Simulation summary

## cubic PrTl3 in Pm-3m, #221
r²SCAN results
nearest neighbours (Pr–Tl): 3.41 Å

## monoclinic Hf3IrSi3 in C2/m, #12
r²SCAN results
nearest neighbours (Ir–Si): 2.35 Å
nearest neighbours (Si–Si): 2.35 Å
nearest neighbours (Hf–Si): 2.69 Å

## tetragonal Mg3Ag4Ge in I4/mmm, #139
r²SCAN results
nearest neighbours (Ag–Ge): 2.86 Å
nearest neighbours (Mg–Ag): 2.86 Å

## hexagonal YRuIn in P-62m, #189
r²SCAN results
nearest neighbours (Ru–In): 2.75 Å
nearest neighbours (Y–Ru): 3.01 Å

## tetragonal Ba4Sb2N in I4/mmm, #139
r²SCAN+rVV10 results
nearest neighbours (Ba–N): 2.63 Å
nearest neighbours (Ba–Sb): 3.53 Å

## triclinic Ta4RuRh5 in P-1, #2
r²SCAN results
nearest neighbours (Ta–Ru): 2.60 Å
nearest neighbours (Ta–Rh): 2.63 Å

## K4Ac3PaSe8 in R-3m
r²SCAN+rVV10 results
nearest neighbours (Pa–Se): 2.98 Å
nearest neighbours (Ac–Se): 3.10 Å
nearest neighbours (K–Se): 3.31 Å

## triclinic C9H7FeO4 in P-1, #2
r²SCAN+rVV10 results
nearest neighbours (H–C): 1.08 Å
nearest neighbours (C–O): 1.15 Å
nearest neighbours (C–C): 1.42 Å
nearest neighbours (Fe–C): 1.74 Å

## monoclinic Pu(SeO3)2 in P2_1/c, #14
r²SCAN+U results
nearest neighbours (Se–O): 1.68 Å
nearest neighbours (Pu–O): 2.24 Å

## orthorhombic La4PtN2 in Cmcm, #63
r²SCAN results
nearest neighbours (La–N): 2.48 Å
nearest neighbours (La–Pt): 2.91 Å

## orthorhombic Y6Fe2In in Immm, #71
r²SCAN results
nearest neighbours (Fe–Fe): 2.21 Å
nearest neighbours (Y–Fe): 2.87 Å
nearest neighbours (Y–In): 3.13 Å

## tetragonal Pd6AlGe in P4/mmm, #123
r²SCAN results
nearest neighbours (Pd–Al): 2.74 Å
nearest neighbours (Pd–Ge): 2.74 Å
nearest neighbours (Pd–Pd): 2.74 Å

## KBrCl3 in P1
r²SCAN+rVV10 results
nearest neighbours (Cl–Cl): 2.08 Å
nearest neighbours (Br–Cl): 2.31 Å
nearest neighbours (K–Cl): 3.10 Å

## tetragonal Li3CrO4Cl in P4/nmm, #129
r²SCAN results
nearest neighbours (Cr–O): 1.64 Å
nearest neighbours (Li–O): 2.06 Å
nearest neighbours (Li–Cl): 2.30 Å

## orthorhombic AgCr(SeO3)2 in Pna2_1, #33
r²SCAN+U results
nearest neighbours (Se–O): 1.69 Å
nearest neighbours (Cr–O): 1.97 Å
nearest neighbours (Ag–O): 2.41 Å

## tetragonal La2RhCu3Sn4 in P-4m2, #115
r²SCAN results
nearest neighbours (Cu–Sn): 2.56 Å
nearest neighbours (Rh–Sn): 2.62 Å
nearest neighbours (La–Rh): 3.40 Å